PdRh₃Y₄ (space group P4/mmm, no. 123) by r2SCAN → resistivity × MFP, worst axis 15.7 ×10⁻¹⁶ Ω m²
As₄Ca₃Pt₂ (space group C2/m, no. 12) by r2SCAN → optical reflectivity R at 450 nm 40 %, optical reflectivity R at 550 nm 40 %, optical reflectivity R at 633 nm 39 %, optical reflectivity R at 650 nm 39 %
RuTi₂W (space group P4/mmm, no. 123) by r2SCAN → bare conduction-electron plasma energy Ep 6.67 eV, minimum Drude plasma frequency over polarization directions 6.02 eV, lowest volume plasmon energy Ep 12.00 eV, solar absorptance αs (opaque) 38 %, T_vis of a 10 nm film 18 %, hyperbolic spectral bandwidth Δ(ħω) 0.00 eV
La2Pd3AuAl4 (space group P-4m2) by r2SCAN → hyperbolic spectral bandwidth Δ(ħω) 0.00 eV, avg. Im ε_inter for λ from 800 to 2500 nm 37
BIn₂NZr₄ (space group P3̄m1, no. 164) by r2SCAN → nearest-neighbour bond length d(Zr–N) 2.29 Å, nearest-neighbour bond length d(Zr–B) 2.35 Å, nearest-neighbour bond length d(Zr–In) 3.15 Å
MoPd₂Rh (space group R3m, no. 160) by r2SCAN → nearest-neighbour bond length d(Mo–Rh) 2.65 Å, shortest Pd–Pd bond length 2.75 Å
C36H26N8 (space group P-1) by r2SCAN+rVV10 shifted to the HSE06 gap → refractive index n at 37° from [010] (λ = 589 nm) 1.70, principal index of refraction at λ = 589 nm with vibration direction 42° from c 2.09, refractive index n at 55° from [010] (λ = 589 nm) 2.48
Cu₄Pd₅Pt₂ (space group C2/m, no. 12) by r2SCAN → hyperbolic spectral bandwidth Δ(ħω) 0.00 eV, avg. Im ε_inter for λ from 800 to 2500 nm 62
Y2Ag3SnTe6 (space group C2/m) by r2SCAN+rVV10 → nearest-neighbour bond length d(Ag–Te) 2.87 Å, nearest-neighbour bond length d(Sn–Te) 3.07 Å, nearest-neighbour bond length d(Y–Te) 3.07 Å
AgCd₂InSe₄ (space group I4̄2m, no. 121) by r2SCAN+rVV10 → electron effective mass 0.09 mₑ
Ga₄Ir₃La (space group P4/mmm, no. 123) by r2SCAN → calculated band gap Eg 0.00 eV
C₉H₃N₃ (space group P2₁, no. 4) by HSE06 → calculated band gap Eg 4.52 eV
CoLi₃Na₂O₄ (space group Pnnm, no. 58) by r2SCAN+U shifted to the HSE06 gap → na(589 nm) 1.78, real part of the refractive index for E ∥ b at 589 nm 1.79, index of refraction for c-polarized light (589 nm) 1.84
Ag₂Au₂InMgSc₂ (space group P4̄m2, no. 115) by r2SCAN → DOS at EF 0.46 per eV per atom
KUNb6Cl18 (space group R3) by r2SCAN+U → average volume per atom 25.6 Å³/atom
LiPb₂Sr₂ (space group C2/m, no. 12) by r2SCAN → nearest-neighbour bond length d(Li–Pb) 2.87 Å, nearest-neighbour bond length d(Li–Sr) 3.46 Å, nearest-neighbour bond length d(Sr–Pb) 3.48 Å
K₂NaTe₄U (space group P2/m, no. 10) by r2SCAN+rVV10 shifted to the HSE06 gap → calculated excess of the optical onset over the energy gap 0.04 eV, direct optical absorption onset E_onset at 10 μm⁻¹ 1.70 eV, direct absorption coefficient at 589 nm 18 per μm, theoretical maximum power conversion efficiency of a 0.5 μm thick solar cell from direct absorption 30.3 %
K₄O₁₂Ta₃U (space group Im3̄m, no. 229) by r2SCAN+U → largest magnetic moment from the spin density integrated over an atomic sphere 0.88 μB
C2H9GeNO (space group Pnma) by r2SCAN+rVV10 → electric field gradient Vzz at N -14.1 ×10²¹ V/m², EFG asymmetry parameter η at the N site 0.71, magnitude of e²qQ/h at the N site 6.99 MHz, highest ν_NQR(N) 6.49 MHz, electric field gradient Vzz at Ge 19.4 ×10²¹ V/m², EFG asymmetry parameter η at the Ge site 0.06
FeMn₃Ti₂ (space group R3̄m, no. 166) by r2SCAN → nearest-neighbour bond length d(Mn–Fe) 2.39 Å, nearest-neighbour bond length d(Ti–Mn) 2.80 Å
AgAuZn₅ (space group P4/mmm, no. 123) by r2SCAN → optical reflectivity R at 450 nm 79 %, optical reflectivity R at 550 nm 83 %, optical reflectivity R at 633 nm 81 %, optical reflectivity R at 650 nm 80 %
AuFeNi₂ (space group Pmmm, no. 47) by r2SCAN → local magnetic moment on Fe 3.19 μB, local magnetic moment on Ni 0.78 μB
Y4Mg7Si6 (space group C2/m) by r2SCAN → enthalpy of formation -0.48 eV/atom
Ca₂Ga₃Ir₂Zn (space group Cm, no. 8) by r2SCAN → real permittivity ε′ at 633 nm -9.9, absorptive part ε2 of the complex permittivity for 633 nm light 14
BrCl₄RbV (space group C2/m, no. 12) by r2SCAN+U+rVV10 → net magnetization 0.050 T
NSiTi₂ (space group P6₃/mmc, no. 194) by r2SCAN → DOS at EF 0.32 per eV per atom
N₂Ra₂Sr (space group P3̄m1, no. 164) by r2SCAN+rVV10 → N_6d(EF) of Ra in states/(eV·Ra atom) 0.017, N_4d(EF) of Sr in states/(eV·Sr atom) 0.013, N_2p(EF) of N in states/(eV·N atom) 0.11
GeMn₄V₃ (space group Pmmm, no. 47) by r2SCAN → real permittivity ε′ at 633 nm 6.7, absorptive part ε2 of the complex permittivity for 633 nm light 24
Mo₅Ta₂Ti₅ (space group C2/m, no. 12) by r2SCAN → optical reflectivity R at 450 nm 55 %, optical reflectivity R at 550 nm 57 %, optical reflectivity R at 633 nm 60 %, optical reflectivity R at 650 nm 60 %
LiCl·2H₂O (space group P2₁/c, no. 14) by r2SCAN+rVV10 → mean atoms-in-molecules (AIM) basin volume for Li 3.2 Å^3, mean atoms-in-molecules (AIM) basin volume for O 17.0 Å^3, mean atoms-in-molecules (AIM) basin volume for H 2.2 Å^3, mean atoms-in-molecules (AIM) basin volume for Cl 30.6 Å^3
Mg₂NbPd₃ (space group P4/mmm, no. 123) by r2SCAN → enthalpy of formation -0.56 eV/atom
La2RuGa2Ge4 (space group I4/mmm) by r2SCAN → shear modulus 44.9 GPa, E 116 GPa, Poisson ratio (ν) 0.29, crystallographic density Dx 7.46 g cm⁻³, bulk modulus B 94.1 GPa, elastic anisotropy (universal index) 0.09